Computed values

r2SCAN+D3(BJ)-ATM+SOC gives triclinic Mo2WVS6Se2 (space group P1) (remark: doubtful: it includes the strain energy of another functional's geometry) an energy of mixing from WMoS3Se and VMoS3Se in the Cm structure of -0.481 meV/atom.